At the rev-vdW-DF2 level, Sb2S2Se [R-3m] shows a bulk elastic modulus of 37 GPa.
At the PBEsol level, MgZn3W4O16 [P2] shows a bulk elastic modulus of 153 GPa.
According to PBEsol, TiTe [P-6m2] has a bulk elastic modulus of 101 GPa.
According to r²SCAN, LaY2NC2 [P-3m1] has a bulk elastic modulus of 122 GPa.